{"compound": "CuSn2", "space_group": "C2/m, No. 12", "method": "DFT-LDA", "average DOS within approximately ±0.2 eV of the Fermi level [states/eV per atom]": 0.348}